Computed values

compound, case, functional, remark, activation energy from the adsorbed reactant [eV], "E_a,app (from the gas-phase reactant) [eV]"
reaction Ru(tmm)(CO)3* → Ru(CH2C(CH)CH2)(CO)3* + H* on Ru(10-11), tmm: trimethylenemethane, optB88-vdW//rev-vdW-DF2, the same calculation in rev-vdW-DF2 missed its lab check, 0.63, -3.37